Simulation summary

Formula; System; Method; Remark; Impurity segregation energy from substitutional solution in bulk copper, energetically most favourable site (negative if bound) [eV]
grain-boundary Si in fcc Cu, S11 (332)[1-10] symmetric tilt boundary; one solute per 1.20 nm² of boundary area; RPBE; the same calculation in r2SCAN missed its lab check; -0.21